hcp Zn [P6₃/mmc], at p = 5 GPa; DFT (r2SCAN); resistivity ρ at 300 K: 5 μΩ·cm [experiment: Zn (hexagonal, P63/mmc) at ambient pressure: resistivity 5.92 μΩ cm (298 K)]